Calculated properties

compound & symmetry & system & theory & remark & ΔE_f [eV atom⁻¹] & expt. \\
\hline
hexagonal Sc3Al & P6_3/mmc & - & r2SCAN & doubtful: it includes the strain energy of another functional's geometry & -0.30 & - \\
rhombohedral Li2BiNbO6 & R3 & - & PBEsol & - & -1.91 & - \\
monoclinic InBNSb & Cm & - & vdW-DF-cx & - & 0.05 & - \\
CoSi2 & I4/mmm & - & PBE & - & -0.05 & CoSi2 (Fm-3m): formation enthalpy -24.6 kcal/mol (298 K) \\
Na2MgPb & P63/mmc & - & PBEsol & - & -0.15 & - \\
tetragonal ordered PbZr0.5Ti0.5O3 & P4mm & - & vdW-DF-cx & - & -2.65 & - \\
trigonal ordered Mg0.5Zn0.5O & P3m1 & P3m1 order with 38% unlike pairs & LDA & - & -2.19 & - \\
monoclinic CaHfCd4Sb4 & P2/m & - & RPBE & - & -0.17 & - \\
NiCuAl & F-43m & - & PBE & - & -0.08 & - \\
hexagonal VMoN2 & P6_3/mmc & - & AM05 & - & -1.16 & - \\
orthorhombic CdCu3S3Se & Amm2 & - & PBE & - & -0.22 & - \\
trigonal ordered WSe0.5Te1.5 & P3m1 & - & PBE+D3(BJ) & - & -0.17 & - \\
CoZn & P6/mmm & spins ferromagnetic & PBEsol & doubtful: it includes the strain energy of another functional's geometry & 0.24 & - \\
trigonal Ga6AsN5 & P31m & - & LDA & doubtful: it includes the strain energy of another functional's geometry & -0.57 & - \\
hexagonal Eu5CuPb3 & P6_3/mcm & - & PBE+U & - & -0.40 & - \\
orthorhombic BaSrZrRuO6 & Pmmm & - & SevenNet-0 (machine-learned potential) & - & -2.50 & - \\